First-principles data

PBE predicts that Al2NP [P3m1] has an isotropic shear modulus μ (Hill approximation) of 56.18 GPa, a Hill-averaged Young's modulus of 144.2 GPa, a stiffness matrix element C11 of 177.9 GPa, a stiffness matrix element C12 of 77.59 GPa, a stiffness matrix element C13 of 62.06 GPa and a stiffness matrix element C33 of 247.1 GPa.
r2SCAN gives Ti3YLa2O9 [P4/mmm] (with the lattice vectors of La2YAl3O9) a nearest-neighbor distance averaged over all atoms of 2.023 angstrom and an average distance from the Ti site to its 6 nearest neighbors of 1.877 angstrom.
PBE+D3(BJ) predicts that Bi4Sb2Te9 [C2/m] (-4.5% strain along the [010] axis, no transverse cell relaxation) (remark: doubtful) has a strain energy E_s of 17.57 meV atom⁻¹.
LDA gives TaScO4 [Cmmm] (at 15 GPa) a calculated direct band gap of 2.461 eV.
PBEsol predicts that CuBiSeO [P4/nmm] (at 5 GPa) has a volume of 16.0 Å3/atom.
HSE06@PBE predicts that a nanosheet of Sn2S3Se (remark: doubtful) has a valence band maximum below the vacuum level of 6.30 eV.
PBEsol gives Al7GaN8 [Pmm2] (+1% [001] uniaxial strain) a volume of 10.6 Å3/atom.
HSE06@PBE predicts that PtSn2S5Se [Cm] has a calculated band-gap energy of 1.41 eV.
AM05 predicts that kutnahorite (MnCaC2O6) has a total magnetic moment per atom of 0.50 Bohr magnetons per atom.
PBE+U gives FePdCsF5 [Imma] a volume of 17.7 Å3/atom.
r2SCAN gives hexagonal W3NaO9 [P6/mmm] an average DOS within approximately ±0.4 eV of the Fermi level of 0.133 states/eV per atom.
PBEsol predicts that SnOsO [Pmn2_1] ((001) biaxial strain, ε = +1.2%) has a volume of 15.5 Å3/atom.